[PET-OMAD-S (machine-learned potential)] YScInN3 (Imm2, No. 44): total energy with respect to the C2/m configuration with 71% unlike-atom pairs = -12.28 meV per atom